DFT results

1. amorphous form of InGaZnO₄, O atom (bonded to 2 In, 1 Ga and 1 Zn; to 1 In, 1 Ga and 2 Zn without the defect; 2.81 Å from the defect) at interstitial H (charge -1; as H on metal; nearest metals Zn at 1.6 Å, Zn at 1.7 Å, In at 3.2 Å, In at 3.2 Å and Ga at 3.3 Å): r2SCAN meta-GGA (remark: such values missed their lab check; a learned potential made the glass; usually not the lowest form at this charge) quadrupole coupling C_Q of ¹⁷O 0.78 MHz, field-gradient asymmetry η 0.12
2. the gas-phase reaction GeMe2F2 → GeMeF2 + Me: ωB97M-V//PBE0-D3(BJ) bond dissociation enthalpy at 298 K 342.2 kJ/mol, Gibbs energy of reaction at 298 K and 1 bar 292 kJ/mol, Gibbs energy of reaction at 500 K and 1 bar 258 kJ/mol, Gibbs energy of reaction at 700 K and 1 bar 224 kJ/mol
3. CaGa4 (I4/mmm), r2SCAN structure: r2SCAN meta-GGA mean Fermi velocity 11.1 ×10⁵ m/s
4. amorphous In-Zn oxide (In:Zn = 1:5), O atom (bonded to 1 In and 3 Zn; 3.65 Å from the defect) at interstitial H (charge -1; as a hydroxyl; nearest metals Zn at 2.3 Å, Zn at 2.3 Å, In at 2.5 Å, Zn at 2.6 Å and Zn at 2.6 Å): HSE06 on r2SCAN geometries (remark: such values missed their lab check; a learned potential made the glass; it may ionize in a larger cell; metals trap two of the electrons, and in HSE06 such forms are almost never as stable as charge +1; includes a lasting rearrangement of the glass) quadrupole coupling C_Q of ¹⁷O -2.60 MHz
5. R3m phase of InGaZnO₄ with silicon impurities occupying 6.25% of the zinc lattice sites (7.7×10²⁰ per cm³), crystal with Ga and Zn in separate layers, periodic array of neutral dopants, at the undoped r2SCAN lattice, site symmetry m, no spin-orbit coupling: LAK on r2SCAN geometries (remark: the same calculation in HSE06 missed its lab check) rise of the absorption edge (undoped host with as many electrons in rigid bands) 1.409 eV, optical effective mass (undoped host with as many electrons in rigid bands) 0.497 m_e, unscreened plasma energy (undoped host with as many electrons in rigid bands) 2.06 eV
6. β-Ga2O3 (C2/m), vacancy of Ga, on the Ga site with 4 O neighbours at a mean 1.84 Å, net spin 2 μB at charge -1 and 1 μB at charge -2, in a metastable form at charge -1: HSE06 hybrid DFT (remark: one charge is never the lowest (negative U); the carrier changes its orbital on the way; the host also self-traps holes; such barriers missed their lab check, and real ones can be far lower) Marcus capture barrier (hole capture at charge -2) 0.02 eV
7. hexagonal wurtzite AlN(0001) slab between the Ti-terminated (111) surfaces of two TiN electrodes shorted together, 12 cation planes thick, rock-salt TiN strained to fit the film, abrupt single-domain model: spin-polarized r2SCAN+rVV10 on geometries relaxed without spin (remark: the same calculation in HSE06 missed its lab check; sensitive to spin) electron barrier (interface that the polarization points away from) 2.31 eV, electron barrier (interface that the polarization points toward) 2.52 eV, hole barrier (interface that the polarization points away from) 2.62 eV, hole barrier (interface that the polarization points toward) 2.42 eV
8. aqueous half-reaction [SnF(OH)3(H2O)2] + 2 H⁺ + 2 e⁻ ⇌ [SnF(OH)(H2O)2] + 2 H2O: DLPNO-CCSD(T)/CBS//B3LYP-D4 plus ωB97M-V/SMD solvation with no outer waters (remark: the same calculation in ωB97M-V/SMD missed its lab check; the method's mean absolute error on like measurements is 0.29 V) standard reduction potential vs SHE 0.25 V
9. initially bare monoclinic ZrO2(-111), after adsorbing 6.8 HF per nm², reaction HF(g) → HF(surface, split or whole), 1.33 nm² cell: HSE06//r2SCAN+rVV10 (remark: not checked against measurements; a rebuilt layer, which a real surface needn't reach) mean reaction energy (from zero up to this coverage) -1.60 eV, mean reaction energy (from 5.3 per nm² up to this coverage) -1.56 eV
10. Cu₅Sn₂Te₇ (C2), r2SCAN structure, axes b < c < a: PBEsol + Boltzmann transport with a constant relaxation time (remark: the same calculation in r2SCAN missed its lab check on Hall coefficients for a constant mean free path; without dispersion, so weakly bound layers or chains may lie too far apart) ordinary weak-field Hall coefficient at 295 K (negative if electron-like) (averaged over directions) 12.2 ×10⁻¹⁰ m³/C
11. c-[C(CHCH₃)CHCHCHCHCH]* + O* → c-[C(CHCH₂)CHCHCHCHCH]* + OH* on Mo(110): optB88-vdW//rev-vdW-DF2 (remark: the same calculation in rev-vdW-DF2 missed its lab check) activation barrier from the separately adsorbed reactants 1.19 eV
12. SiO2 on the polar faces of Al0.25Ga0.75N, N atom (bonded to 1 Si at 1.80 Å, 1 Al at 1.90 Å and 2 Ga at 1.95 to 1.98 Å; 0.7 Å into the Al0.25Ga0.75N from the interface at the N face (000-1) of Al0.25Ga0.75N) in a stack: HSE06 ΔSCF (remark: atoms' shifts narrowly missed their lab check; one small model of the interface) core-level N 1s binding-energy shift (relative to the mean line inside the Al0.25Ga0.75N) 0.47 eV
13. reaction Hacac* → acac* + H* on Si-terminated PtSi(011) (axes b < a < c), Hacac: acetylacetone (enol), acac: acetylacetonate: optB88-vdW//rev-vdW-DF2 (remark: not checked against measurements) reaction energy (each species adsorbed separately) -0.63 eV
14. the reaction Mo(NH2)(CO)3* → Mo(NH)(CO)3* + H* on Mo/N-terminated β-Mo2N(001): harmonic transition-state theory on rev-vdW-DF2 (remark: this method missed its lab check on barriers) log10 of the forward rate constant in s⁻¹ (200 °C) 2.8, log10 of the forward rate constant in s⁻¹ (300 °C) 4.6, log10 of the forward rate constant in s⁻¹ (400 °C) 5.9, log10 of the backward rate constant in s⁻¹ (300 °C, per site at unit coverages) 2.1
15. wurtzite AlN with B on 8.33% of the cation sites, (0001) film at -3% biaxial strain, one quasi-random Al44B4N48 cell, uniform polarization reversal through the layered hexagonal structure: GGA-PBEsol (remark: the same calculation in r2SCAN+rVV10 missed its lab check; real films switch at far lower fields) intrinsic coercive field from the path's steepest slope (forward) 49.7 MV/cm, intrinsic coercive field from the path's steepest slope (backward) 50.6 MV/cm
16. Sc-doped, O-deficient tetragonal ZrO₂ (P42/nmc) with Sc on 6.25% of cation sites and compensating vacancies on 1.56% of O sites, clamped to the polar phase's (001) plane at +1% biaxial strain, in its own lowest orientation, one quasi-random Zr30Sc2O63 cell: HSE06 on r2SCAN+rVV10 geometries (remark: not checked against measurements) calculated band gap (counting any defect levels) 5.42 eV